Relaxed structures from a DFT study of these cases:
- interstitial N in ZrSi (Cmcm)
- interstitial N next to a vacancy of Zr in ZrSi (Cmcm)
- off-center N on Si's site in ZrSi (Cmcm)

They can include metastable forms and reference structures, such as a clean host or a free molecule. Learned potentials proposed many of the starting structures, and made any amorphous part.

A periodic cell (NSi96Zr96), relaxed in r2SCAN:
193
Lattice="15.0778 0 0 -7.5389 9.945 -11.2806 -7.5389 9.945 11.2806" pbc="T T T"
Si 1.866 9.132 -10.325
Si 5.673 9.132 -10.325
Si -5.651 9.171 -10.338
Si -1.888 9.171 -10.338
Zr -3.769 8.502 -8.456
Zr -0.008 8.498 -8.455
Zr 3.769 8.499 -8.468
Zr 7.547 8.498 -8.455
Si -5.652 10.721 -8.456
Si -1.887 10.721 -8.456
Si 1.891 10.722 -8.472
Si 5.648 10.722 -8.472
Zr -1.88 6.417 -6.583
Zr 1.883 6.417 -6.587
Zr 5.656 6.417 -6.587
Zr 9.419 6.417 -6.583
Si -5.653 9.173 -6.576
Si -1.886 9.173 -6.576
Si 1.884 9.174 -6.586
Si 5.655 9.174 -6.586
Zr -7.543 11.389 -6.586
Zr -3.769 11.388 -6.574
Zr 0.004 11.389 -6.586
Zr 3.769 11.389 -6.591
Si 0.006 5.749 -4.704
Si 3.769 5.748 -4.708
Si 7.533 5.749 -4.704
Si -3.769 5.786 -4.723
Zr -3.769 8.519 -4.696
Zr 0.004 8.507 -4.701
Zr 3.769 8.506 -4.709
Zr 7.534 8.507 -4.701
Si -5.66 10.723 -4.699
Si -1.879 10.723 -4.699
Si 1.887 10.721 -4.705
Si 5.651 10.721 -4.705
Zr -9.426 13.475 -4.704
Zr -5.655 13.476 -4.698
Zr -1.883 13.476 -4.698
Zr 1.887 13.475 -4.704
Si -11.308 15.689 -4.704
Si -7.542 15.688 -4.699
Si -3.769 15.694 -4.696
Si 0.003 15.688 -4.699
Si 11.308 4.307 -2.875
Si 0.025 4.199 -2.83
Si 3.769 4.199 -2.827
Si 7.514 4.199 -2.83
Zr -1.873 6.424 -2.819
Zr 1.893 6.421 -2.826
Zr 5.646 6.421 -2.826
Zr 9.412 6.424 -2.819
Si -5.659 9.172 -2.818
Si -1.88 9.172 -2.818
Si 1.89 9.174 -2.823
Si 5.649 9.174 -2.823
Zr -7.543 11.386 -2.822
Zr -3.769 11.387 -2.821
Zr 0.005 11.386 -2.822
Zr 3.769 11.389 -2.824
Si -7.543 14.136 -2.821
Si -3.769 14.139 -2.816
Si 0.005 14.136 -2.821
Si 3.769 14.142 -2.822
Zr -5.66 16.343 -2.82
Zr -1.879 16.343 -2.82
Zr -9.427 16.355 -2.823
Zr 1.888 16.355 -2.823
N 11.308 2.647 -0.94
Zr -1.843 3.51 -0.94
Zr 1.9 3.529 -0.94
Zr 5.639 3.529 -0.94
Zr 9.382 3.51 -0.94
Si 3.769 5.746 -0.94
Si -3.769 5.812 -0.94
Si 0.022 5.761 -0.94
Si 7.517 5.761 -0.94
Zr -3.769 8.514 -0.94
Zr 0.009 8.505 -0.94
Zr 3.769 8.502 -0.94
Zr 7.53 8.505 -0.94
Si -5.658 10.722 -0.94
Si -1.881 10.722 -0.94
Si 1.888 10.719 -0.94
Si 5.65 10.719 -0.94
Zr -9.427 13.471 -0.94
Zr -5.656 13.472 -0.94
Zr -1.883 13.472 -0.94
Zr 1.888 13.471 -0.94
Si -11.308 15.688 -0.94
Si -7.544 15.676 -0.94
Si -3.769 15.692 -0.94
Si 0.006 15.676 -0.94
Zr -11.308 18.445 -0.94
Zr -7.557 18.423 -0.94
Zr 0.019 18.423 -0.94
Zr -3.769 18.451 -0.94
Zr 0.004 1.445 0.942
Zr 3.769 1.442 0.944
Zr 7.535 1.445 0.942
Zr 11.308 1.455 0.867
Si 0.025 4.199 0.95
Si 3.769 4.199 0.947
Si 7.514 4.199 0.95
Zr -1.873 6.424 0.939
Zr 1.893 6.421 0.945
Zr 5.646 6.421 0.945
Zr 9.412 6.424 0.939
Si -5.659 9.172 0.938
Si -1.88 9.172 0.938
Si 1.89 9.174 0.943
Si 5.649 9.174 0.943
Zr -7.543 11.386 0.942
Zr -3.769 11.387 0.941
Zr 0.005 11.386 0.942
Zr 3.769 11.389 0.943
Si -7.543 14.136 0.941
Si -3.769 14.139 0.936
Si 0.005 14.136 0.941
Si 3.769 14.142 0.942
Zr -5.66 16.343 0.94
Zr -1.879 16.343 0.94
Zr -9.427 16.355 0.943
Zr 1.888 16.355 0.943
Si 11.308 4.307 0.995
Zr -1.884 3.538 2.809
Zr 1.889 3.529 2.829
Zr 5.65 3.529 2.829
Zr 9.423 3.538 2.809
Si 0.006 5.749 2.824
Si 3.769 5.748 2.828
Si 7.533 5.749 2.824
Si -3.769 5.786 2.843
Zr -3.769 8.519 2.815
Zr 0.004 8.507 2.821
Zr 3.769 8.506 2.829
Zr 7.534 8.507 2.821
Si -5.66 10.723 2.819
Si -1.879 10.723 2.819
Si 1.887 10.721 2.825
Si 5.651 10.721 2.825
Zr -9.426 13.475 2.824
Zr -5.655 13.476 2.818
Zr -1.883 13.476 2.818
Zr 1.887 13.475 2.824
Si -11.308 15.689 2.824
Si -7.542 15.688 2.819
Si -3.769 15.694 2.816
Si 0.003 15.688 2.819
Si 0.001 4.196 4.703
Si 3.769 4.199 4.709
Si 7.538 4.196 4.703
Si 11.308 4.202 4.696
Zr -1.88 6.417 4.702
Zr 1.883 6.417 4.707
Zr 5.656 6.417 4.707
Zr 9.419 6.417 4.702
Si -5.653 9.173 4.696
Si -1.886 9.173 4.696
Si 1.884 9.174 4.706
Si 5.655 9.174 4.706
Zr -7.543 11.389 4.705
Zr -3.769 11.388 4.694
Zr 0.004 11.389 4.705
Zr 3.769 11.389 4.711
Si -7.538 14.141 4.698
Si -3.769 14.144 4.692
Si -0.001 14.141 4.698
Si 3.769 14.147 4.705
Zr -3.769 8.502 6.576
Zr -0.008 8.498 6.575
Zr 3.769 8.499 6.587
Zr 7.547 8.498 6.575
Si -5.652 10.721 6.575
Si -1.887 10.721 6.575
Si 1.891 10.722 6.592
Si 5.648 10.722 6.592
Zr -9.423 13.483 6.591
Zr -5.65 13.474 6.571
Zr -1.889 13.474 6.571
Zr 1.884 13.483 6.591
Si 1.866 9.132 8.445
Si 5.673 9.132 8.445
Si -5.651 9.171 8.458
Si -1.888 9.171 8.458
Zr -7.535 11.39 8.458
Zr -3.769 11.387 8.457
Zr -0.004 11.39 8.458
Zr 3.769 11.4 8.534
Si 1.785 10.595 10.341
Si 5.754 10.595 10.341
Si -5.647 10.719 10.341
Si -1.892 10.719 10.341

A periodic cell (NSi96Zr96), relaxed in r2SCAN:
193
Lattice="15.0778 0 0 -7.5389 9.945 -11.2806 -7.5389 9.945 11.2806" pbc="T T T"
Si 1.861 9.132 -10.321
Si 5.678 9.132 -10.321
Si -5.649 9.169 -10.337
Si -1.89 9.169 -10.337
Zr -3.769 8.5 -8.454
Zr -0.012 8.496 -8.452
Zr 3.769 8.493 -8.462
Zr 7.55 8.496 -8.452
Si -5.648 10.719 -8.452
Si -1.891 10.719 -8.452
Si 1.88 10.721 -8.465
Si 5.659 10.721 -8.465
Zr -1.879 6.417 -6.582
Zr 1.886 6.418 -6.592
Zr 5.653 6.418 -6.592
Zr 9.418 6.417 -6.582
Si -5.652 9.173 -6.573
Si -1.887 9.173 -6.573
Si 1.883 9.174 -6.584
Si 5.656 9.174 -6.584
Zr -7.54 11.391 -6.583
Zr -3.769 11.389 -6.571
Zr 0.001 11.391 -6.583
Zr 3.769 11.386 -6.59
Si 3.769 5.748 -4.715
Si -3.769 5.784 -4.722
Si 0.013 5.754 -4.712
Si 7.526 5.754 -4.712
Zr -3.769 8.516 -4.693
Zr 0.006 8.51 -4.702
Zr 3.769 8.507 -4.709
Zr 7.533 8.51 -4.702
Si -5.659 10.725 -4.696
Si -1.88 10.725 -4.696
Si 1.887 10.724 -4.704
Si 5.651 10.724 -4.704
Zr -9.427 13.477 -4.707
Zr -5.657 13.479 -4.697
Zr -1.882 13.479 -4.697
Zr 1.888 13.477 -4.707
Si -11.308 15.689 -4.708
Si -7.542 15.691 -4.701
Si -3.769 15.698 -4.694
Si 0.003 15.691 -4.701
Si 11.308 4.308 -2.87
Si 0.05 4.208 -2.848
Si 3.769 4.203 -2.831
Si 7.489 4.208 -2.848
Zr -1.863 6.422 -2.822
Zr 1.9 6.426 -2.831
Zr 5.639 6.426 -2.831
Zr 9.401 6.422 -2.822
Si -5.662 9.172 -2.818
Si -1.877 9.172 -2.818
Si 1.891 9.178 -2.823
Si 5.648 9.178 -2.823
Zr -7.544 11.388 -2.821
Zr -3.769 11.389 -2.817
Zr 0.005 11.388 -2.821
Zr 3.769 11.391 -2.822
Si -7.544 14.139 -2.822
Si -3.769 14.142 -2.817
Si 0.005 14.139 -2.822
Si 3.769 14.143 -2.824
Zr -9.427 16.357 -2.823
Zr -5.658 16.352 -2.817
Zr -1.881 16.352 -2.817
Zr 1.888 16.357 -2.823
Zr -1.775 3.509 -0.953
Zr 9.313 3.509 -0.953
Si -3.769 5.851 -0.965
Zr 1.907 3.528 -0.94
Zr 5.632 3.528 -0.94
Si 3.769 5.748 -0.94
Si 0.038 5.758 -0.944
Si 7.501 5.758 -0.944
Zr -3.769 8.523 -0.948
Zr 0.012 8.503 -0.941
Zr 3.769 8.505 -0.939
Zr 7.526 8.503 -0.941
Si -5.661 10.721 -0.937
Si -1.878 10.721 -0.937
Si 1.888 10.72 -0.938
Si 5.65 10.72 -0.938
Zr -9.427 13.472 -0.942
Zr -5.656 13.472 -0.941
Zr -1.883 13.472 -0.941
Zr 1.888 13.472 -0.942
Si -11.308 15.687 -0.941
Si -7.545 15.679 -0.941
Si -3.769 15.692 -0.94
Si 0.006 15.679 -0.941
Zr -11.308 18.444 -0.94
Zr -7.555 18.428 -0.941
Zr 0.016 18.428 -0.941
Zr -3.769 18.455 -0.932
N 11.308 2.872 -0.695
Zr 0.013 1.444 0.944
Zr 3.769 1.442 0.944
Zr 7.526 1.444 0.944
Zr 11.308 1.41 0.904
Si 3.769 4.203 0.949
Si 11.308 4.197 0.875
Zr -1.887 6.384 0.92
Zr 1.895 6.422 0.949
Zr 5.644 6.422 0.949
Zr 9.426 6.384 0.92
Si -5.659 9.156 0.937
Si -1.88 9.156 0.937
Si 1.89 9.174 0.946
Si 5.649 9.174 0.946
Zr -7.544 11.383 0.944
Zr -3.769 11.382 0.939
Zr 0.005 11.383 0.944
Zr 3.769 11.389 0.946
Si -7.544 14.134 0.939
Si -3.769 14.135 0.934
Si 0.005 14.134 0.939
Si 3.769 14.142 0.942
Zr -5.659 16.343 0.939
Zr -1.88 16.343 0.939
Zr -9.428 16.355 0.943
Zr 1.889 16.355 0.943
Si 0.043 4.198 0.953
Si 7.496 4.198 0.953
Zr -1.891 3.539 2.796
Zr 1.891 3.53 2.834
Zr 5.648 3.53 2.834
Zr 9.43 3.539 2.796
Si 0.004 5.749 2.822
Si 3.769 5.749 2.831
Si 7.535 5.749 2.822
Si -3.769 5.753 2.819
Zr -3.769 8.503 2.815
Zr 0.006 8.504 2.824
Zr 3.769 8.506 2.832
Zr 7.532 8.504 2.824
Si -5.66 10.716 2.817
Si -1.879 10.716 2.817
Si 1.89 10.722 2.83
Si 5.649 10.722 2.83
Zr -9.426 13.475 2.824
Zr -5.656 13.471 2.814
Zr -1.883 13.471 2.814
Zr 1.887 13.475 2.824
Si -11.308 15.688 2.825
Si -7.542 15.686 2.817
Si -3.769 15.69 2.811
Si 0.003 15.686 2.817
Si -0.002 4.198 4.7
Si 3.769 4.203 4.713
Si 7.541 4.198 4.7
Si 11.308 4.197 4.684
Zr -1.883 6.416 4.696
Zr 1.883 6.42 4.708
Zr 5.655 6.42 4.708
Zr 9.422 6.416 4.696
Si -5.653 9.169 4.696
Si -1.886 9.169 4.696
Si 1.886 9.179 4.712
Si 5.653 9.179 4.712
Zr -7.545 11.389 4.708
Zr -3.769 11.383 4.689
Zr 0.006 11.389 4.708
Zr 3.769 11.392 4.723
Si -7.535 14.14 4.694
Si -3.769 14.143 4.684
Si -0.004 14.14 4.694
Si 3.769 14.146 4.706
Zr -3.769 8.5 6.575
Zr -0.004 8.504 6.581
Zr 3.769 8.506 6.594
Zr 7.543 8.504 6.581
Si -5.65 10.72 6.573
Si -1.889 10.72 6.573
Si 1.903 10.733 6.61
Si 5.636 10.733 6.61
Zr -9.417 13.49 6.594
Zr -5.642 13.472 6.562
Zr -1.896 13.472 6.562
Zr 1.878 13.49 6.594
Si 1.873 9.148 8.453
Si 5.666 9.148 8.453
Si -5.648 9.171 8.457
Si -1.891 9.171 8.457
Zr -7.527 11.394 8.456
Zr -3.769 11.387 8.454
Zr -0.012 11.394 8.456
Zr 3.769 11.449 8.59
Si 1.79 10.616 10.349
Si 5.749 10.616 10.349
Si -5.643 10.716 10.34
Si -1.895 10.716 10.34

A periodic cell (NSi96Zr95), relaxed in r2SCAN:
192
Lattice="15.0778 0 0 -7.5389 9.945 -11.2806 -7.5389 9.945 11.2806" pbc="T T T"
Si 5.654 9.14 -10.355
Si -5.65 9.168 -10.347
Si -1.885 9.173 -10.341
Si 1.881 9.168 -10.347
Zr -3.77 8.503 -8.461
Zr 0.001 8.503 -8.461
Zr 3.773 8.507 -8.468
Zr 7.535 8.507 -8.468
Si -5.664 10.723 -8.464
Si -1.885 10.722 -8.464
Si 1.894 10.723 -8.464
Si 5.654 10.717 -8.459
Zr -1.885 6.41 -6.569
Zr 1.886 6.415 -6.584
Zr 5.654 6.412 -6.585
Zr 9.422 6.415 -6.584
Si -5.656 9.171 -6.583
Si -1.885 9.169 -6.582
Si 1.886 9.171 -6.583
Si 5.654 9.168 -6.58
Zr -7.539 11.386 -6.567
Zr -3.774 11.39 -6.587
Zr 0.004 11.39 -6.587
Zr 3.769 11.386 -6.567
Si -3.783 5.727 -4.688
Si 0.013 5.727 -4.688
Si 3.777 5.745 -4.708
Si 7.532 5.745 -4.708
Zr -3.771 8.498 -4.703
Zr 0.002 8.498 -4.703
Zr 3.772 8.503 -4.701
Zr 7.537 8.503 -4.701
Si -5.652 10.719 -4.699
Si -1.885 10.723 -4.706
Si 1.883 10.719 -4.699
Si 5.654 10.722 -4.694
Zr -9.424 13.475 -4.675
Zr -5.644 13.472 -4.694
Zr -1.885 13.475 -4.713
Zr 1.875 13.472 -4.694
Si -11.31 15.697 -4.691
Si -7.537 15.697 -4.691
Si -3.77 15.688 -4.709
Si 0.001 15.688 -4.709
Si -0.092 4.186 -2.765
Si 3.77 4.2 -2.824
Si 7.538 4.2 -2.824
Si 11.401 4.186 -2.765
Zr -1.885 6.43 -2.839
Zr 1.905 6.421 -2.832
Zr 5.654 6.419 -2.822
Zr 9.404 6.421 -2.832
Si -5.657 9.172 -2.824
Si -1.885 9.176 -2.822
Si 1.888 9.172 -2.824
Si 5.654 9.174 -2.82
Zr -7.538 11.391 -2.817
Zr -3.767 11.387 -2.821
Zr -0.002 11.387 -2.821
Zr 3.768 11.391 -2.817
Si -7.533 14.143 -2.81
Si -3.764 14.143 -2.821
Si -0.006 14.143 -2.821
Si 3.763 14.143 -2.81
Zr -9.424 16.362 -2.816
Zr -5.649 16.362 -2.822
Zr -1.885 16.35 -2.826
Zr 1.88 16.362 -2.822
Si -3.788 5.797 -0.999
Si 0.018 5.797 -0.999
Zr 1.882 3.542 -0.949
Zr 5.654 3.534 -0.936
Zr 9.426 3.542 -0.949
Si 3.77 5.748 -0.944
Si 7.539 5.748 -0.944
Zr -3.776 8.526 -0.944
Zr 0.007 8.526 -0.944
Zr 3.771 8.505 -0.939
Zr 7.537 8.505 -0.939
Si -5.654 10.723 -0.939
Si -1.885 10.724 -0.935
Si 1.885 10.723 -0.939
Si 5.654 10.723 -0.938
Zr -9.424 13.477 -0.935
Zr -5.651 13.475 -0.938
Zr -1.885 13.473 -0.938
Zr 1.881 13.475 -0.938
Si -11.311 15.696 -0.937
Si -7.537 15.696 -0.937
Si -3.769 15.686 -0.941
Si -0.001 15.686 -0.941
Zr -11.308 18.45 -0.943
Zr -7.539 18.45 -0.943
Zr -3.766 18.437 -0.941
Zr -0.003 18.437 -0.941
N -1.885 3.919 0.786
Si -0.13 4.151 0.803
Si 11.438 4.151 0.803
Zr -0.001 1.402 0.941
Zr 3.766 1.442 0.937
Zr 7.542 1.442 0.937
Zr 11.31 1.402 0.941
Si 3.748 4.197 0.934
Si 7.56 4.197 0.934
Zr -1.885 6.383 0.914
Zr 1.873 6.42 0.923
Zr 5.654 6.416 0.935
Zr 9.435 6.42 0.923
Si -5.653 9.17 0.94
Si -1.885 9.157 0.935
Si 1.884 9.17 0.94
Si 5.654 9.172 0.941
Zr -7.538 11.389 0.942
Zr -3.768 11.388 0.942
Zr -0.001 11.388 0.942
Zr 3.769 11.389 0.942
Si -7.537 14.144 0.943
Si -3.769 14.14 0.942
Si -0.001 14.14 0.942
Si 3.768 14.144 0.943
Zr -1.885 16.342 0.938
Zr -9.424 16.361 0.942
Zr -5.652 16.359 0.938
Zr 1.883 16.359 0.938
Zr 1.832 3.541 2.783
Zr 5.654 3.531 2.805
Zr 9.476 3.541 2.783
Si -3.779 5.723 2.805
Si 0.01 5.723 2.805
Si 3.76 5.745 2.809
Si 7.548 5.745 2.809
Zr -3.764 8.498 2.816
Zr -0.005 8.498 2.816
Zr 3.768 8.5 2.818
Zr 7.54 8.5 2.818
Si -5.652 10.716 2.819
Si -1.885 10.713 2.817
Si 1.883 10.716 2.819
Si 5.654 10.719 2.823
Zr -9.424 13.475 2.822
Zr -5.653 13.473 2.819
Zr -1.885 13.471 2.824
Zr 1.884 13.473 2.819
Si -11.308 15.695 2.823
Si -7.539 15.695 2.823
Si -3.77 15.689 2.82
Si 0 15.689 2.82
Zr -1.885 3.528 2.962
Si 0.023 4.192 4.738
Si 3.758 4.193 4.684
Si 7.55 4.193 4.684
Si 11.285 4.192 4.738
Zr -1.885 6.403 4.696
Zr 1.88 6.412 4.694
Zr 5.654 6.411 4.69
Zr 9.428 6.412 4.694
Si -5.652 9.17 4.701
Si -1.885 9.164 4.7
Si 1.882 9.17 4.701
Si 5.654 9.171 4.704
Zr -7.537 11.386 4.699
Zr -3.771 11.385 4.7
Zr 0.001 11.385 4.7
Zr 3.768 11.386 4.699
Si -7.533 14.144 4.701
Si -3.774 14.138 4.702
Si 0.004 14.138 4.702
Si 3.764 14.144 4.701
Zr -3.77 8.502 6.581
Zr 0.001 8.502 6.581
Zr 3.771 8.502 6.58
Zr 7.537 8.502 6.58
Si -5.658 10.724 6.583
Si -1.885 10.72 6.578
Si 1.888 10.724 6.583
Si 5.654 10.729 6.585
Zr -9.424 13.48 6.577
Zr -5.658 13.483 6.589
Zr -1.885 13.473 6.58
Zr 1.888 13.483 6.589
Si -5.658 9.177 8.461
Si -1.885 9.175 8.459
Si 1.889 9.177 8.461
Si 5.654 9.156 8.463
Zr -7.537 11.376 8.458
Zr -3.771 11.391 8.461
Zr 0.002 11.391 8.461
Zr 3.767 11.376 8.458
Si -5.662 10.733 10.339
Si -1.885 10.725 10.34
Si 1.893 10.733 10.339
Si 5.654 10.713 10.335

A periodic cell (NSi96Zr95), relaxed in r2SCAN:
192
Lattice="15.0778 0 0 -7.5389 9.945 -11.2806 -7.5389 9.945 11.2806" pbc="T T T"
Si 5.654 9.065 -10.267
Si -5.67 9.184 -10.343
Si -1.885 9.177 -10.344
Si 1.901 9.184 -10.343
Zr -3.775 8.51 -8.467
Zr 0.006 8.51 -8.467
Si -5.688 10.736 -8.484
Si -1.885 10.725 -8.467
Si 1.919 10.736 -8.484
Si 5.654 10.734 -8.469
Zr 3.756 8.5 -8.447
Zr 7.552 8.5 -8.447
Zr -1.885 6.414 -6.569
Zr 1.884 6.421 -6.578
Zr 5.654 6.414 -6.577
Zr 9.425 6.421 -6.578
Si -5.649 9.182 -6.586
Si -1.885 9.17 -6.585
Si 1.88 9.182 -6.586
Si 5.654 9.176 -6.583
Zr -7.543 11.394 -6.593
Zr -3.776 11.388 -6.593
Zr 0.007 11.388 -6.593
Zr 3.774 11.394 -6.593
Si -3.778 5.738 -4.683
Si 0.009 5.738 -4.683
Si 3.766 5.753 -4.698
Si 7.542 5.753 -4.698
Zr -3.77 8.5 -4.702
Zr 0 8.5 -4.702
Zr 3.769 8.507 -4.704
Zr 7.539 8.507 -4.704
Si -5.656 10.72 -4.705
Si -1.885 10.719 -4.709
Si 1.887 10.72 -4.705
Si 5.654 10.723 -4.703
Zr -9.424 13.481 -4.702
Zr -5.658 13.474 -4.705
Zr -1.885 13.471 -4.71
Zr 1.889 13.474 -4.705
Si -11.306 15.698 -4.704
Si -7.541 15.698 -4.704
Si -3.775 15.685 -4.707
Si 0.005 15.685 -4.707
Si -0.067 4.205 -2.772
Si 3.77 4.205 -2.821
Si 7.539 4.205 -2.821
Si 11.375 4.205 -2.772
Zr -1.885 6.42 -2.82
Zr 1.891 6.42 -2.813
Zr 5.654 6.423 -2.822
Zr 9.417 6.42 -2.813
Si -5.656 9.172 -2.824
Si -1.885 9.169 -2.819
Si 1.887 9.172 -2.824
Si 5.654 9.176 -2.822
Zr -7.539 11.392 -2.823
Zr -3.77 11.379 -2.824
Zr 0 11.379 -2.824
Zr 3.769 11.392 -2.823
Si -7.54 14.147 -2.823
Si -3.775 14.123 -2.827
Si 0.006 14.123 -2.827
Si 3.77 14.147 -2.823
Zr -1.885 16.31 -2.823
Zr -9.424 16.366 -2.821
Zr -5.657 16.356 -2.823
Zr 1.888 16.356 -2.823
N 13.193 1.993 -0.94
Zr 5.654 3.541 -0.94
Zr 1.912 3.552 -0.94
Zr 9.396 3.552 -0.94
Si -3.753 5.751 -0.94
Si -0.016 5.751 -0.94
Si 3.773 5.755 -0.94
Si 7.535 5.755 -0.94
Zr -3.78 8.508 -0.94
Zr 0.01 8.508 -0.94
Zr 3.772 8.51 -0.94
Zr 7.536 8.51 -0.94
Si -5.656 10.717 -0.94
Si -1.885 10.714 -0.94
Si 1.886 10.717 -0.94
Si 5.654 10.725 -0.94
Zr -9.424 13.48 -0.94
Zr -5.66 13.47 -0.94
Zr -1.885 13.456 -0.94
Zr 1.89 13.47 -0.94
Si -3.772 15.648 -0.94
Si 0.003 15.648 -0.94
Si -11.307 15.695 -0.94
Si -7.54 15.695 -0.94
Zr -3.796 18.37 -0.94
Zr 0.026 18.37 -0.94
Zr -11.316 18.454 -0.94
Zr -7.531 18.454 -0.94
Zr -0.137 1.466 0.819
Zr 11.445 1.466 0.819
Zr 3.758 1.45 0.936
Zr 7.55 1.45 0.936
Si -0.067 4.205 0.892
Si 3.77 4.205 0.941
Si 7.539 4.205 0.941
Si 11.375 4.205 0.892
Zr -1.885 6.42 0.94
Zr 1.891 6.42 0.933
Zr 5.654 6.423 0.942
Zr 9.417 6.42 0.933
Si -5.656 9.172 0.943
Si -1.885 9.169 0.939
Si 1.887 9.172 0.943
Si 5.654 9.176 0.942
Zr -7.539 11.392 0.943
Zr -3.77 11.379 0.944
Zr 0 11.379 0.944
Zr 3.769 11.392 0.943
Si -7.54 14.147 0.942
Si -3.775 14.123 0.947
Si 0.006 14.123 0.947
Si 3.77 14.147 0.942
Zr -1.885 16.31 0.943
Zr -9.424 16.366 0.941
Zr -5.657 16.356 0.943
Zr 1.888 16.356 0.943
Zr -1.885 3.55 2.834
Zr 1.876 3.539 2.81
Zr 5.654 3.535 2.815
Zr 9.433 3.539 2.81
Si -3.778 5.738 2.803
Si 0.009 5.738 2.803
Si 3.766 5.753 2.818
Si 7.542 5.753 2.818
Zr -3.77 8.5 2.822
Zr 0 8.5 2.822
Zr 3.769 8.507 2.824
Zr 7.539 8.507 2.824
Si -5.656 10.72 2.825
Si -1.885 10.719 2.829
Si 1.887 10.72 2.825
Si 5.654 10.723 2.823
Zr -9.424 13.481 2.822
Zr -5.658 13.474 2.825
Zr -1.885 13.471 2.83
Zr 1.889 13.474 2.825
Si -11.306 15.698 2.824
Si -7.541 15.698 2.824
Si -3.775 15.685 2.827
Si 0.005 15.685 2.827
Si 0.005 4.204 4.698
Si 3.764 4.194 4.692
Si 7.544 4.194 4.692
Si 11.303 4.204 4.698
Zr -1.885 6.414 4.689
Zr 1.884 6.421 4.698
Zr 5.654 6.414 4.697
Zr 9.425 6.421 4.698
Si -5.649 9.182 4.706
Si -1.885 9.17 4.705
Si 1.88 9.182 4.706
Si 5.654 9.176 4.703
Zr -7.543 11.394 4.713
Zr -3.776 11.388 4.713
Zr 0.007 11.388 4.713
Zr 3.774 11.394 4.713
Si -7.534 14.149 4.702
Si -3.774 14.139 4.709
Si 0.005 14.139 4.709
Si 3.764 14.149 4.702
Zr -3.775 8.51 6.587
Zr 0.006 8.51 6.587
Zr 3.756 8.5 6.567
Zr 7.552 8.5 6.567
Si -5.688 10.736 6.604
Si -1.885 10.725 6.587
Si 1.919 10.736 6.604
Si 5.654 10.734 6.589
Zr -9.424 13.495 6.566
Zr -5.663 13.484 6.591
Zr -1.885 13.48 6.586
Zr 1.894 13.484 6.591
Si 5.654 9.065 8.387
Si -5.67 9.184 8.463
Si -1.885 9.177 8.464
Si 1.901 9.184 8.463
Zr -3.781 11.395 8.465
Zr 0.011 11.395 8.465
Zr -7.676 11.411 8.581
Zr 3.907 11.411 8.581
Si 5.654 10.242 10.341
Si -5.678 10.741 10.341
Si -1.885 10.727 10.341
Si 1.909 10.741 10.341
